Computed values

FeIrB in Fdd2, (010) face, 9.7 Å thick; r²SCAN; density of states within about 0.2 eV of the Fermi energy 0.479 states/eV per atom; spin polarisation near the Fermi level -40.89 %; largest single-site spin moment (m<sub>max</sub>) 3.078 Bohr magnetons
HfSSe, neutral Hf vacancy (next to 2 S and 4 Se) in a sheet, 36-atom cell, from the pure elements; r²SCAN; ΔE<sub>f</sub> 7.25 eV
IrAlO<sub>4</sub> in Cmmm; GGA-PBEsol; B<sub>0</sub> 241 GPa
Cs<sub>2</sub>NaCrF<sub>6</sub> in Fm-3m, (110) face, 9.2 Å thick; PBEsol+DMFT; largest lasting magnetic moment of any d shell in the paramagnetic regime 2.928 Bohr magnetons; largest equal-time local magnetic moment of any d shell 3.011 Bohr magnetons
Fe<sub>2</sub>Pt<sub>5</sub>Ni<sub>3</sub> in P4/mmm; r²SCAN; length of lattice vector a 2.714 Å; lattice parameter c 18.24 Å; mass density 15.61 g cm⁻³; average nearest-neighbor distance ⟨d<sub>NN</sub>⟩ 2.638 Å; smallest interatomic separation 2.613 Å
PuRh<sub>3</sub> in Pm-3m; r²SCAN-L; density of states within about 0.4 eV of the Fermi energy 2.703 states/eV per atom
KSnF<sub>3</sub> in R-3; r²SCAN; E<sub>f</sub> -2.69 eV per atom
CsVMo<sub>2</sub>O<sub>8</sub> in P-3m1; v2-sregTM; largest single-site spin moment (m<sub>max</sub>) 1.628 Bohr magnetons
Sn<sub>4</sub>P<sub>7</sub>N in R3; MACE-MPA-0 (machine-learned potential); G<sub>Hill</sub> 26.73 GPa; modulus of elasticity (Hill average) 66.74 GPa; maximum phonon frequency at Γ (simulation cell) 536.3 cm^-1; Poisson's ratio (Voigt–Reuss–Hill average) 0.249; v<sub>L</sub> (polycrystal) 4.088 km s⁻¹; polycrystalline transverse sound velocity 2.365 km s⁻¹
ZrTiTe4 in P2/m, neutral Ti vacancy, 48-atom cell, from the pure elements; PET-OMAD-S (machine-learned potential) (remark: doubtful: it includes the strain energy of another functional's geometry); ΔE<sub>f</sub> 3.77 eV
hexagonal KLiSO<sub>4</sub>, chlorine substituting for oxygen (Cl<sub>O</sub>) (2-fold site), site fraction 1/24; r²SCAN+rVV10 (remark: doubtful: it includes the strain energy of another functional's geometry); substitutional energy 3.25 eV
NaCuZnSnS<sub>4</sub> in I-4; TASK; electron effective mass m* 0.29 m_0
PtCu<sub>4</sub> in I4/mmm; optB88-vdW; density of states within about 0.2 eV of the Fermi energy 0.321 states/eV per atom
Sr<sub>5</sub>N<sub>2</sub>Se<sub>2</sub> in C2/m; GGA-PBEsol; volume 25.6 Å3/atom
GaAl4As2Sb3 in R3m, Zn substituting for Ga, 14.3% Zn; r²SCAN; length of lattice vector a 4.210 Å; lattice parameter c 51.92 Å; mean distance between the dopant and its 4 nearest neighbours 2.587 Å; relative change in mean atomic volume -0.254 %
Fe2PtPdNi2 in P4/mmm; PET-OMat-S (machine-learned potential); C44 102.5 GPa; Poisson's ratio (Voigt–Reuss–Hill average) 0.294; v<sub>L</sub> (polycrystal) 4.769 km s⁻¹; polycrystalline transverse sound velocity 2.576 km s⁻¹; Debye temperature from elastic constants 365.6 K